HfZrO4 [P21], Pb on Hf's site, an ordered alloy, with the pure elements as reservoirs by r2SCAN with HSE06 band edges (remark: not checked against measurements) → E_form (EF at midgap) 8.82 eV, q minimizing the formation energy E_f(q) at EF = Eg/2 above the VBM 0.00 e
(CH₃)₂NNH₂(ads) → CH₃N(CH₂)NH₂(ads) + H(ads) on Mo(110) at a CO precoverage of 10.7 nm⁻², in-plane cell area 1.12 nm² by optB88-vdW//rev-vdW-DF2 (remark: the same calculation in rev-vdW-DF2 missed its lab check on clean surfaces' barriers; the barrier may be too high, as the path starts above the reactants' lowest state; further bonds break past the saddle) → activation barrier relative to the adsorbed reactant 1.04 eV, coverage-induced shift of the transition-state energy from its clean-surface value, both relative to the gas phase 1.39 eV
Si–F bond-breaking reaction of Si(OH)₃-F with water in the aqueous phase, 2 additional explicit water molecules, pure water, associative mechanism by ωB97M-V/SMD//B3LYP-D4 (remark: this method missed its lab check; in ωB97M-V/SMD it lies below a neighboring minimum, so is no barrier from that side) → Gibbs energy ΔG at 25 °C of transition state 2 (2 hydrogen transfers) referenced to infinitely separated reactants 63.9 kJ mol⁻¹
disilicon dinitride oxide, primary N recoil, sinoite structure, axes c < b < a, PKA bonded to 3 Si, 200-atom supercell, 0 K, recoil about 3° off [001] and 63° from the nearest bond direction, impact parameter 0.2 Å to the N atom 4.8 Å ahead, single trajectory at 61.6 eV PKA energy by r2SCAN molecular dynamics → displacement of the primary knock-on atom from its lattice site at 293.65 fs 2.64 Å, displacement of the primary knock-on atom from its lattice site at 437.34 fs 3.17 Å
non-polar orthorhombic (Pbcn) HfO2 with La on 6.25% of the cation sites and compensating vacancies on 1.56% of the O sites, with the dopants filling adjacent cation planes in turn, normal to the polar phase's b axis, no external stress, supercell composition Hf₃₀La₂O₆₃ by HSE06 on r2SCAN+rVV10 geometries (remark: not checked against measurements) → highest occupied state relative to that of the ferroelectric Pca2_1 phase (anion alignment) -0.25 eV, conduction-band-minimum shift from the polar Pca21 phase's value, anion-aligned -0.11 eV
non-crystalline In–Ga–Zn oxide with [In]:[Ga]:[Zn] = 3:2:1, In atom (neighbours O at 2.12, 2.12, 2.14, 2.18 and 2.19 Å; nearest metal In at 3.10 Å; 3.3 Å from the defect) at interstitial H (charge +1; as a hydroxyl; nearest metals In at 2.4 Å, In at 2.6 Å, Ga at 3.0 Å, In at 3.1 Å and In at 3.3 Å) by r2SCAN ΔSCF (remark: not checked against measurements; a learned potential made the glass; without the cell's charged background, about 0.2 eV higher per unit of positive charge) → ΔEB(In 3d) with respect to the pristine-film In average 0.28 eV
initially bare monoclinic HfO2(-111), then modified (O replaced by 2 Cl: 0.8 per nm²), recoil ejection of HfCl from the surface, kick along the outward normal to the group HfCl as a whole with ligands that it shared with its neighbours, which has 6 Hf-O and 1 Cl-Hf bonds to the surface and whose Hf lies 2.45 Å below the highest atom, 1.31 nm² cell at 0 K by HSE06 on r2SCAN geometries (remark: not checked against measurements) → energy cost of removing a neutral HfCl group with both fragment and surface held rigid 21.67 eV
amorphous InGaO_x (In/Ga = 1/1), In atom (bonded to 5 O; to 6 O without the defect; 2.25 Å from the defect) at an O vacancy (charge 0; the missing O was bonded to 2 In and 1 Ga; nearest metals Ga at 1.6 Å, In at 2.0 Å, In at 2.3 Å, In at 3.6 Å and In at 3.7 Å) by r2SCAN (remark: not checked against measurements; a learned potential made the glass; with the core hole its sign may differ) → In 1s binding energy shift in the initial-state approximation, relative to the In mean in the pristine film 0.66 eV, initial-state In 1s core-level binding energy shift relative to the same atom in the defect-free structure 0.51 eV
amorphous Ga-Zn oxide (Ga:Zn = 1:5), Zn atom (bonded to 4 O at 1.89 to 1.99 Å), defect-free, quenched sample 6 by LAK on r2SCAN geometries (remark: such values missed their lab check; a learned potential made the glass) → ⁶⁷Zn quadrupolar coupling constant C_Q 17.7 MHz
the reactant complex of the gas-phase ligand exchange HfF4 + SiH(CH3)3 → HfHF3 + SiF(CH3)3, singlet by ωB97X-D3(BJ) → Si–F distance (bond formed in the reaction) 3.20 Å, Mayer bond order for the silicon–fluorine bond established in the course of the reaction 0.00
hydroxylated α-Al₂O₃(0001) surface bearing 15.3 bridging OH per nm², reaction O-TaCl4* + H2O → O-TaCl3(OH)* + HCl (co-reactant's ligand exchange; following O-H* + TaCl5 → O-TaCl4* + HCl; the grafted Ta is bonded to one O and two OH of the surface), in-plane supercell area of 1.37 nm² by transition-state theory on rev-vdW-DF2//r2SCAN+rVV10 (remark: r2SCAN+rVV10 missed its lab check on barriers; a higher saddle may lie on the way; a lower path may exist) → log10 reaction rate (s⁻¹ per free site, from the gas, 1 Torr, 100 °C) -1.8, log10 reaction rate (s⁻¹ per free site, from the gas, 1 Torr, 200 °C) -1.0, log10 reaction rate (s⁻¹ per free site, from the gas, 1 Torr, 300 °C) -0.5, log10 reaction rate (s⁻¹ per free site, from the gas, 1 Torr, 400 °C) -0.2, log10 of the first-order rate constant in s⁻¹ for barrier crossing from the adsorbed state at 100 °C -0.3, log10 of the first-order rate constant in s⁻¹ for barrier crossing from the adsorbed state at 200 °C 2.3
gas-phase oxidative addition of HF to Ru(CO)₄ to form RuHF(CO)₄ by ωB97X-D3(BJ) → entropy change from separated reactants to the transition state on the singlet potential energy surface at 298 K and 1 bar -138.3 J/(mol K), ZPE contribution to ΔH‡ relative to the separated reactants on the singlet surface -3.1 kJ mol⁻¹
sphalerite-structure AlN:(Li,V) with 8.33 at.% Li and 8.33 at.% V relative to all cations, fully relaxed, single Al₄₀Li₄V₄N₄₈ SQS by r2SCAN+rVV10 (remark: not checked against measurements; a structure has almost no gap, so the k-mesh may be too coarse; an electronic state is unsure) → energy relative to the wurtzite-type (B4) structure -7.6 meV per formula unit
vapor-phase conversion of RuF₅ and SiH(CH₃)₃ into RuHF₄ and SiF(CH₃)₃ by exchange of ligands by transition-state theory with Eckart tunneling on ωB97M-V//ωB97X-D3(BJ) (remark: not checked against measurements; in ωB97M-V at 300 °C it's limited by collisions, so only an upper bound; overstated, as the saddle lies below the reactants) → log10 of the per-collision reaction probability at 100 °C in the high-pressure limit 0.0, log10 of the per-collision reaction probability at 200 °C in the high-pressure limit 0.0, log10 of the per-collision reaction probability at 300 °C in the high-pressure limit 0.0, log10 of the per-collision reaction probability at 400 °C in the high-pressure limit 0.0
beta-gallia [C2/m], aluminum–calcium complex (AlGa–CaGa), charge -1, on the Ga site with 6 O at 1.94 to 2.07 Å, atom: O with 1 Ga at 1.80 Å, 1 Al at 1.82 Å and 1 Ca at 2.21 Å, 1.8 Å from the defect by r2SCAN → ground-state Bader charge of O -1.44 e, change in O Bader charge relative to the perfect crystal -0.14 e
O-vacancy defect near the interface of an amorphous ZrO₂ film on amorphous Al₂O₃, distance to interface 1 = 0.1 Å, in a-Al₂O₃, nearest neighbors 2 × Al, 1 × Zr by HSE06 (remark: one site in one model; the glass itself may hold the carrier; this method missed its lab check) → E − EV of amorphous ZrO₂ for the vertical -1 → 0 transition 3.64 eV, lattice relaxation energy following the vertical -1 → 0 transition 1.01 eV, ΔQ = (Σ mi ΔR_i²)^½ between charge states 0 and -1 3.5 amu^½ Å
short-circuited TiN(111)/Hf₀.₅Zr₀.₅O₂(001)/TiN(111) capacitor with a polar Pca2_1 film and Ti-terminated electrodes, 8 cation planes thick, ordered alloy, rock-salt TiN strained to fit the film, single domain, polarization counted from cubic fluorite, with Al in place of all the outermost cations and 1/2 O removed for each outermost cation at its top interface, polarized toward the top interface, planes counted from the interface that the polarization points away from by r2SCAN+rVV10 (remark: not checked against measurements; an interface reacted) → PDOS of cation plane 7 at the Fermi level 0.023 per eV per cation, PDOS of cation plane 8 at the Fermi level 0.034 per eV per cation
Si-O hydrolysis in SiF₃-OSi(NH₂)₃ (SiON cluster model, aqueous, H₃PO₄-assisted), microsolvated by 3 extra waters, 1 mol/L etchant, associative route by PBE0-D3(BJ)/SMD//B3LYP-D4 (remark: this method missed its lab check; another of the molecules may react from a side branch more easily) → Gibbs energy of activation at 25 °C taken as the largest increase from the reactants or any preceding minimum on or off the reaction path 40.6 kJ mol⁻¹, log10(k_Eyring/s⁻¹) per bond at 25 °C with 1 mol/L etchant 5.7
reaction Rh(hfac)(CO)2(g) + 1/2 CH3OH(g) → Rh(s) + 1/2 Hhfac(g) + CF3CHO(g) + 1/4 C2H4(g) + 5/2 CO(g), Hhfac: hexafluoroacetylacetone (enol), hfac: hexafluoroacetylacetonate by optB88-vdW//rev-vdW-DF2 (remark: this method missed its lab check, putting depositions too far uphill) → ΔE_rxn (electronic) 2.45 eV, Gibbs reaction energy at 200 °C, all gases at 1 bar each 0.13 eV, Gibbs reaction energy at 300 °C, all gases at 1 bar each -0.31 eV, Gibbs reaction energy at 400 °C, all gases at 1 bar each -0.74 eV
interstitial O in amorphous In-Zn oxide (In:Zn = 1:1), mean over sites by HSE06 (relaxed in HSE06) (remark: a learned potential made the glass; not checked against measurements, and a related check on crystals missed; the RPA puts such levels lower in energy) → (0/2-) transition level below the conduction band 0.61 eV
clean GaN(101̄0) surface, ordered monolayer of the thiol C11H25NS (R-SH → RS* + H*, R = 11-aminoundecyl, H* on a surface anion), molecules packed at 4.06 per nm², 2 to a cell by rev-vdW-DF2 (remark: this kind of calculation missed its lab check; such tilts were far too large) → avg. tail tilt vs. surface normal 46 degrees
atomic Cl on the stepped (101̄5) facet of Ru, Cl coverage 1.0 atoms/nm², lowest-energy site by BEEF-vdW on rescaled rev-vdW-DF2 geometries (remark: the same calculation in rev-vdW-DF2 missed its lab check on pure metals) → E_ads (Cl, ref. HCl − ½ H₂ gas), negative if exothermic -1.82 eV
α-cristobalite SiO2(101) with 4.9 single silanols per nm², Si atom (in C4H12NO3Si; bonded to 2 H and N, and to O of the surface) of the adsorbed product of the step O-SiH2(NEt2)* + O3 → O-SiH2(NEtCHMe-OOOH)* (earlier: SiH2(NEt2)2 binds at O-H and loses NEt2 as HNEt2), coverage 0.61 per nm² by PBEsol ΔSCF on r2SCAN+rVV10 geometries (remark: not checked against measurements; the product may have lower forms) → Si 2p3/2 core-level binding-energy shift relative to Si bonded to 2 H and 2 N in gaseous SiH2(NEt2)2 1.08 eV
β-ZrF4(100), ligand transfer F* + SiHCl(CH3)2 → H* + SiFCl(CH3)2, which hands H to a top Zr atom (originally bonded to 6 F), 1.54 nm² cell by transition-state theory on ωB97M-V//r2SCAN+rVV10 (remark: r2SCAN+rVV10 missed its lab check on barriers; a lower path may exist; the products lie above the transition state) → log10 of the rate per empty site in s⁻¹ for gas-phase reactant at 1 Torr crossing the barrier at 150 °C -4.7, log10 of the rate per empty site in s⁻¹ for gas-phase reactant at 1 Torr crossing the barrier at 250 °C -3.9, log10 of the rate per empty site in s⁻¹ for gas-phase reactant at 1 Torr crossing the barrier at 350 °C -3.3, log10 of the first-order rate constant in s⁻¹ for reaction of the adsorbed reactant at 150 °C 0.4, log10 of the first-order rate constant in s⁻¹ for reaction of the adsorbed reactant at 250 °C 2.6, log10 of the first-order rate constant in s⁻¹ for reaction of the adsorbed reactant at 350 °C 4.0